Simulation summary

crystal  space group  system  functional  remark  E_strained − E_unstrained [meV/atom]
TiCoCu2  P4mm  +1.5% biaxial strain in the (001) plane  r2SCAN meta-GGA  doubtful: it includes the strain energy of another functional's geometry  1.199